| Formula | System | Method | Remark | Molecular ΔE_ads (negative for binding) [eV] |
|---|---|---|---|---|
| amorphous SiO2 film surface with an areal OH density of 4.1/nm² | HfI4 adsorbed on a full inhibitor layer of trimethoxy(propyl)silane (bound by Si(nPr)(OMe)3 + H* → SiC5H13O2* + CH4O; 2.8 per nm²), 1.45 nm² surface unit cell | HSE06-D3(BJ)//r2SCAN+rVV10 | not checked against measurements; one patch of a glass that a learned potential made; the slab has a lower form | -0.68 |
| clean Ru(0001) surface | RuO4 adsorbed on a full inhibitor layer of trichloro(propyl)silane (bound by Si(nPr)Cl3 → SiC3H7Cl* + 2 Cl*; 1.3 per nm²), less one molecule per cell,, 1.57 nm² surface unit cell | optB88-vdW//r2SCAN+rVV10 | not checked against measurements | -4.24 |
| bare TiN(100) | ZrCl4 adsorbed, 1.16 nm² cell | r2SCAN+rVV10 | not checked against measurements | -3.87 |
| amorphous Al2O3 with 7.2 OH per nm² | isopropoxodimethylaluminium adsorbed on a full inhibitor layer of (dimethylamino)trimethylsilane (bound by SiMe3(NMe2) + H* → SiC3H9* + C2H7N; 2.7 per nm²), 1.11 nm² cell | optB88-vdW//r2SCAN+rVV10 | not checked against measurements; one patch of a glass that a learned potential made; the slab has a lower form | -1.37 |
| amorphous TiO2 film surface with an areal OH density of 4.1/nm² | tricarbonyl(2,3-dimethylbutadiene)ruthenium adsorbed, 1.46 nm² surface unit cell | rev-vdW-DF2//r2SCAN+rVV10 | not checked against measurements; one patch of a glass that a learned potential made | -0.81 |
| amorphous Si3N4 film surface with NH2 and NH site densities of 4.3 and 4.3 nm⁻², respectively | aniline adsorbed, 1.16 nm² surface unit cell | HSE06-D3(BJ)//r2SCAN+rVV10 | not checked against measurements; one patch of a glass that a learned potential made; the reference surface relaxed to a lower form; the slab has a lower form | -0.98 |
| amorphous Ta2O5 film surface with an areal OH density of 4.7/nm² | tricarbonyl(trimethylenemethane)ruthenium adsorbed on a full inhibitor layer of butanethiol (bound by BuSH + OH* → C4H9S* + H2O; 3.1 per nm²), less one molecule per cell,, 1.27 nm² surface unit cell | r2SCAN+rVV10 | not checked against measurements; one patch of a glass that a learned potential made; the slab has a lower form | -0.98 |
| clean Mo(110) surface | HfCl4 adsorbed, 1.12 nm² surface unit cell | rev-vdW-DF2//r2SCAN+rVV10 | this method missed its lab check on desorption | -2.88 |
| clean Cu(111) surface | MoOCl4 adsorbed, 0.88 nm² surface unit cell | RPBE//r2SCAN+rVV10 | not checked against measurements | -0.35 |
| bare W(110) | tetraisopropoxohafnium adsorbed on a full inhibitor layer of (dimethylamino)trimethylsilane (bound by SiMe3(NMe2) → SiC5H14N* + ½ H2; 2.0 per nm²), less one molecule per cell,, 1.48 nm² cell | r2SCAN+rVV10 | not checked against measurements | -1.22 |
| amorphous-like RuO2 layer on Ru(0001) with 3.8 surface OH per nm² (modelling Ru's native oxide) | pyridine adsorbed, 1.57 nm² surface unit cell | rev-vdW-DF2//r2SCAN+rVV10 | not checked against measurements; includes a rearrangement of the surface; its electronic state is in doubt; one patch of a glass that a learned potential made | -1.36 |
| Cu2O(100) model of the Cu native oxide, with 5.6 bridging OH sites per nm² | MoCl5 adsorbed on a full inhibitor layer of butylphosphonic acid (bound by BuPO3H2 + OH* → PC4H10O3* + H2O; 5.6 per nm²), 1.43 nm² surface unit cell | rev-vdW-DF2//r2SCAN+rVV10 | not checked against measurements; the adsorbed precursor is ionized, so this holds only at about one per cell | -0.64 |
| amorphous HfO2 film surface with an areal OH density of 6.7/nm² | H2O adsorbed on a full inhibitor layer of acetic acid (bound by AcOH + OH* → C2H3O2* + H2O; 6.7 per nm²), 1.19 nm² surface unit cell | r2SCAN+rVV10 | this method missed its lab check on layers' densities and losses; one patch of a glass that a learned potential made | -0.64 |
| hydroxylated monoclinic ZrO2(-111), with 4.5 bridging OH per nm² | MoCl5 adsorbed on a full inhibitor layer of bis(dimethylamino)dimethylsilane (bound by SiMe2(NMe2)2 + H* → SiC4H12N* + C2H7N; 2.3 per nm²), less one molecule per cell,, 1.33 nm² cell | optB88-vdW//r2SCAN+rVV10 | not checked against measurements; includes a rearrangement of the surface | -3.36 |
| clean Co(0001) surface | bis(cyclopentadienyl)cobalt adsorbed on a full inhibitor layer of acetylacetone (enol) (bound by Hacac → C5H7O2* + ½ H2; 2.7 per nm²), less one molecule per cell,, 1.47 nm² surface unit cell | optB88-vdW//r2SCAN+rVV10 | not checked against measurements | -1.27 |
| 2×1 reconstruction of the Si0.5Ge0.5 (100) surface terminated with one hydrogen per dimerized atom | tricarbonyl(trimethylenemethane)ruthenium adsorbed, 1.22 nm² surface unit cell | r2SCAN+rVV10 | not checked against measurements; one random arrangement of the alloy | -0.42 |